In2Ga2As3P (space group Fmm2) by PBEsol => mixing energy relative to InGaP2 and InGaAs2 in the P-4m2 structure 3.345 meV atom⁻¹